Computed values

trigonal In6P2NAs3 in P31m
functional: GFN1-xTB (tight binding)
second-order elastic constant C44: 12.55 GPa
ν (Hill average): 0.361
H_V (empirical estimate): 2.709 GPa
isotropic aggregate V_P: 3.900 km/s
v_t (polycrystal): 1.817 km/s
elastic Debye temperature θ_D: 207.8 K